Crystal; Space group; Method; Volume per atom [Å³ per atom]
Nb4C2SCl2; R3m; r2SCAN+rVV10; 15.4
LaCuSb2; P4/nmm; r2SCAN+rVV10; 24.7